Computed values

| Crystal | Case | Theory | Remark | Result |
|---|---|---|---|---|
| the aqueous cleavage of the Sn-O bond of Sn(OH)-OSnOH (a cluster model of SnO) by HCl | 3 further explicit waters, etchant at 1 mol/L, its parts already together, a path on which the metal first binds the new group | ωB97M-V/SMD//B3LYP-D4 | this method missed its lab check; no saddle was found, so a constrained structure stands in for it; includes the metal's uptake of water; the metal may hold too few waters; forms with a further bridge, which can be much lower, were left out | relative free energy of TS2 at 25 °C (Sn-O cleavage, separated reactants taken as zero) -105.9 kJ/mol |
| Si–Cl bond scission by HF2⁻(aq) in the Si(SiH3)3–Cl cluster representing a halogen-etched Si surface | A-type (associative) path, +1 explicit H2O, 1 M etchant | LC-ωPBE-D3(BJ)/SMD//B3LYP-D4 | this method missed its lab check; no saddle was found, so a constrained structure stands in for it; with so few waters the separated reactants lie too high, so the etchant seems too reactive | relative free energy of TS2 at 25 °C (Si-Cl cleavage, separated reactants taken as zero) 2.5 kJ/mol |
| aqueous WO2(OH)-OWO2OH + HF reaction (W–O cleavage, WO3 cluster model) | 1 further explicit water, etchant at 1 M, pathway in which the metal is attacked first by the new group | ωB97M-V/C-PCM//B3LYP-D4 | this method missed its lab check; the vibrations don't confirm a saddle; includes the metal's uptake of water; the metal may hold too few waters; forms with a further bridge, which can be much lower, were left out | relative free energy of TS2 at 25 °C (W-O cleavage, separated reactants taken as zero) 2.5 kJ/mol |
| the aqueous cleavage of the Ge-Ge bond of Ge(GeH3)2(OH)-GeH3 (a cluster model of germanium) by water (helped by H3PO4) | 3 further explicit waters, etchant at 1 mol/L, direct path with no adduct | PBE0-D3(BJ)/SMD//B3LYP-D4 | this method missed its lab check; in ωB97M-V/SMD it lies below a neighboring minimum, so is no barrier from that side | TS2 free energy vs. free reactants (3 H transfers, 25 °C) 131.8 kJ/mol |
| cleavage of the Si–Ge bond by aqueous HF2⁻ in the Si(SiH3)2(OH)-GeH3 cluster model of SiGe | microsolvated by 3 extra waters, 1 mol/L etchant, associative route | ωB97M-V/SMD//B3LYP-D4 | this method missed its lab check; no saddle was found, so a constrained structure stands in for it; in ωB97M-V/SMD it lies below a neighboring minimum, so is no barrier from that side | relative free energy of TS2 at 25 °C (Si-Ge cleavage, separated reactants taken as zero) 42.0 kJ/mol |
| aqueous cleavage of the Si-Si bond of Si(OH)-Si at a corner of a ten-atom cage cut from silicon and capped with H, as on a (111) face (a cluster model of silicon) by F⁻ with NH4⁺ | 1 M pre-complexed etchant, +3 explicit H2O, associative route | ωB97M-V/C-PCM//B3LYP-D4 | this method missed its lab check; no saddle was found, so a constrained structure stands in for it | G(TS2) − G(separated reactants) for the Si–Si bond-breaking step at 25 °C 54.5 kJ/mol |
| aqueous-phase Si–F hydrolysis of Si(OH)3-F by H2O | in neat water with 6 additional explicit waters, associative route | PBE0-D3(BJ)/SMD//B3LYP-D4 | this method missed its lab check; in ωB97M-V/SMD it lies below a neighboring minimum, so is no barrier from that side | relative Gibbs energy of TS2 (hydrogen transfer, 25 °C, separated reactants as zero) 32.4 kJ/mol |
| wet-etch step in which F⁻(aq) cleaves the B-O bond of BF2-OSi(OH)3 (model cluster for borosilicate glass) | microsolvated by 3 extra waters, 1 mol/L etchant, associative route | ωB97M-V/SMD//B3LYP-D4 | this method missed its lab check; the vibrations don't confirm a saddle | Gibbs energy of the second transition state relative to the separated reactants (B-F forms, B-O breaks and H transfer, 25 °C) 19.7 kJ/mol |
| oxidative attack of aqueous HO2⁻ on the Ge–Si bond of the GeH(GeH3)2–SiH3 cluster model of SiGe | stepwise oxidative pathway, 1 M etchant, 3 added explicit waters | PBE0-D3(BJ)/SMD//B3LYP-D4 | this method missed its lab check | relative free energy of TS2 at 25 °C (Ge-Si cleavage, separated reactants taken as zero) 38.3 kJ/mol |
| the aqueous cleavage of the B-O bond of BF2-OSi(OH)3 (a cluster model of borosilicate glass) by H2F3⁻ | 3 further explicit waters, etchant at 1 mol/L, associative path | LC-ωPBE-D3(BJ)/SMD//B3LYP-D4 | this method missed its lab check; in ωB97M-V/SMD it lies below a neighboring minimum, so is no barrier from that side | relative Gibbs energy of TS2 (hydrogen transfer, 25 °C, separated reactants as zero) -20.5 kJ/mol |